First-principles data

According to r2SCAN+rVV10, the band of the symmetric Ru-C stretch of CH bonded to two C and Ru (one mode per cell) at the reacting site before the step O-Ru(C5H5)* + H2O → O-Ru(OH)* + CpH (earlier: RuCp2 binds at O-H and loses Cp as CpH) on α-cristobalite SiO2(101) with 4.9 single silanols per nm² (1.6 nm² cell) has a mean internuclear distance r of the bonds taking part in the stretch of 2.116 Å and an interatomic force constant along the bond axis, from the Cartesian Hessian of 8.6 eV/Å².

According to GGA-PBEsol, the band of the antisymmetric Si-N stretch of NH bonded to two Si (one mode per cell) at the reacting site after the step N-H* + MoF6 → N-MoF5* + HF on β-Si3N4(0001) with 6.0 NH2 and 6.0 NH per nm² (1.5 nm² cell) (remark: other bonds also changed, which the equation doesn't show; the product may have lower forms) has a mean internuclear distance r of the bonds taking part in the stretch of 1.716 Å.

According to rev-vdW-DF2, the band of the Si-O stretch of OH bonded to Ga and Si (one mode per cell) at the reacting site after the step O-SiH2(NHtBu)* + H2O → O-SiH2(OH)* + tBuNH2 (earlier: SiH2(NHtBu)2 binds at O-H and loses NHtBu as tBuNH2) on a-InGaZnO₄ surface at a coverage of 6.9 OH/nm² (1.2 nm² cell) (remark: one small patch, and a learned potential made the glass; the product may have lower forms) has a mean internuclear distance r of the bonds taking part in the stretch of 1.686 Å.

According to GGA-PBEsol, the band of the Hf-O stretch of OH bonded to two Hf (one mode per cell) at the reacting site before the step O-H* + O-HfCl3* → (O)2HfCl2* + HCl (earlier: HfCl4 binds at O-H and loses Cl as HCl) on amorphous HfO2 with 6.7 OH per nm² (1.2 nm² cell) (remark: one small patch, and a learned potential made the glass) has a mean internuclear distance r of the bonds taking part in the stretch of 2.098 Å.